Simulation summary

When a sulfur-on-arsenic substitution (S_As) in hexagonal Sr₅As₃H [#193] (1 in 12) is calculated with DFT-LDA (remark: doubtful: it includes the strain energy of another functional's geometry), the ΔE_sub is -0.73 eV.
When Si substituting for Mg (4-fold site) in Mg2Mo3O8 [P63mc] (1 in 4) is calculated with optB88-vdW (remark: doubtful: it includes the strain energy of another functional's geometry), the ΔE_sub is 1.48 eV.
We ran r2SCAN meta-GGA on a gallium-on-tin substitution (Ga_Sn) in rhombohedral calcium bismuth tin oxide (CaBi₂SnO₆) [#146] (1 in 4) and found that its ΔE_sub is 1.39 eV.
We ran HSE06 hybrid DFT on a bismuth-on-lead substitution (Bi_Pb) in cubic lead mercury telluride (PbHg₃Te₄) [#215] (1 in 4) (remark: doubtful: it includes the strain energy of another functional's geometry) and found that its ΔE_sub is 0.76 eV.
When S substituting for O (site 1 of 5) in Ba2TiSnO6 [Pmm2] (1 in 24) is calculated with DFT (PBEsol), the ΔE_sub is 3.74 eV.
When Al substituting for Zn in SrAu2ZnSn [I-4m2] (1 in 5) is calculated with DFT (PBEsol), the ΔE_sub is -0.35 eV.
We ran DFT-LDA on a bromine-on-iodine substitution (Br_I) (next to 6 Ca) in hexagonal CaSrNI [#187] (1 in 8) (remark: doubtful: it includes the strain energy of another functional's geometry) and found that its ΔE_sub is -0.69 eV.
When a magnesium-on-aluminum substitution (Mg_Al) (site 9 of 9) in triclinic ordered In₀.₁Al₀.₉Sb [#1] (1 in 18) is calculated with DFT (PBEsol), the ΔE_sub is 0.33 eV.
We ran r2SCAN meta-GGA on a sulfur-on-oxygen substitution (S_O) (2-fold site) in monoclinic tungsten indium oxide (WInO₄) [#14] (1 in 16) and found that its ΔE_sub is 3.76 eV.
We ran AM05 on a germanium-on-aluminum substitution (Ge_Al) (site 2 of 2) in defect chalcopyrite Al₂HgS₄ (1 in 16) (remark: doubtful: it includes the strain energy of another functional's geometry) and found that its ΔE_sub is 2.84 eV.
When Y substituting for V in VRh3 [Pm-3m] (1 in 8) is calculated with PET-OMAD-S (machine-learned potential), the ΔE_sub is -0.29 eV.
When Cu substituting for Ni in TiNiSb [F-43m] (1 in 8) is calculated with TM (remark: doubtful: it includes the strain energy of another functional's geometry), the ΔE_sub is 1.48 eV.